DFT results

formula	system	functional	remark	barrier to permeation (highest point of the easiest path through the glass, relative to the free gas) [eV]	barrier to diffusion (highest point of the easiest path through the glass, relative to the lowest site) [eV]
methyl-terminated OSG (SiCOH) with Me/Si ≈ 0.67 (Si27C18O45H54 cell)	one HF molecule, at the limiting aperture of a single model cell, centered 1.93 Å from the closest atom of the undeformed glass, with a nearest contact of 2.10 Å from diffusant H to network H	PBE0-D3(BJ) on r2SCAN+rVV10 geometries	not checked against measurements; the glass is a bond-switching model; the gas only turns or shifts at the saddle	-0.15	0.30